Simulation summary

[DFT (LDA)] a 4-layer stack of GaSe in AbbA CaaC AccA CaaC stacking, sites lettered from the bottom, anions in capitals (remark: not checked against measurements): lattice constant (fixed at the lone layer's) = 3.706 Å, electrostatic potential step (vacuum above minus below) = 30.1 mV, out-of-plane 2D polarization (positive upward) = 0.267 pC/m
[DFT (LDA)] MoSSe bilayer sliding from AbA BcB to AbA CaC stacking, lower layer Se-Mo-S and upper layer S-Mo-Se from the bottom, +2% in-plane biaxial strain, sites labeled bottom to top, uppercase for anions and lowercase for cations (remark: not checked against measurements): lattice constant (fixed at the lone layer's with this strain) = 3.245 Å, change in the electrostatic potential step (vacuum above minus below) = 215.7 mV, switchable 2D polarization (half the magnitude of the change in the vertical dipole per area) = 0.955 pC/m, sliding barrier = 22.56 meV per unit cell, sliding barrier per area = 2.474 meV/Å², peak interlayer shear stress = 675 MPa